Computed values

Compound & Symmetry & Case & Method & Remark & Result \\
\hline
MoPI & P63mc & sheet, 4 layers & r2SCAN & - & density of states within about 0.2 eV of the Fermi level 0.347 states/eV per atom \\
WGe2 & I4/mmm & (001) surface, 16.6 Å film & LDA (VWN) & - & density of states within about 0.2 eV of the Fermi level 0.661 states/eV per atom \\
Pt4InSb & C2/m & (010) surface, 4.0 Å film & RPBE & - & density of states within about 0.2 eV of the Fermi level 0.516 states/eV per atom \\
hexagonal HfSe & P-6m2 & (11-20) face, 5.2 Å thick & r2SCAN & doubtful & density of states within about 0.2 eV of the Fermi level 0.754 states/eV per atom \\
SrAg2 & Imma & (110) surface, 10.3 Å film & PBE+D3(BJ) & - & density of states within about 0.2 eV of the Fermi level 0.463 states/eV per atom \\
tetragonal LaNi$_2$P$_2$ & I4/mmm & (100) face, 7.9 Å thick & LDA & - & density of states within about 0.2 eV of the Fermi level 0.721 states/eV per atom \\
rhombohedral CuMnSe$_2$ & R-3m & - & PBE & - & density of states within about 0.2 eV of the Fermi level 0.269 states/eV per atom; mean Fermi velocity 6.781 10⁵ m/s; spin polarisation near the Fermi level 93.86 %; largest spin moment on one atom 3.921 μB \\
D022 VNi$_3$ & - & - & r2SCAN & - & density of states within about 0.2 eV of the Fermi level 0.608 states/eV per atom; mean Fermi velocity 2.928 10⁵ m/s \\
TaNbC & P3m1 & (11-20) surface, 7.8 Å film & PBE & - & density of states within about 0.2 eV of the Fermi level 0.631 states/eV per atom \\
V2C & P-3m1 & (10-10) surface, 9.9 Å film & PBE & - & density of states within about 0.2 eV of the Fermi level 0.819 states/eV per atom \\
monoclinic TaW$_2$Mo$_2$ & C2/m & (100) face, 19.4 Å thick & LDA & - & density of states within about 0.2 eV of the Fermi level 0.624 states/eV per atom \\
monoclinic PdTaNbS$_6$ & Cm & - & PBEsol & - & density of states within about 0.2 eV of the Fermi level 0.163 states/eV per atom \\